When orthorhombic Li9Si2Ge in Immm is calculated with MACE-MPA-0 (machine-learned potential), the K0 is 31 GPa.

When a 2D form of monoclinic HfPt4S2Se8 in Cm (2 monolayers) is calculated with HSE06+D3(BJ) (remark: doubtful), the conduction band minimum below the vacuum level is 4.6 eV.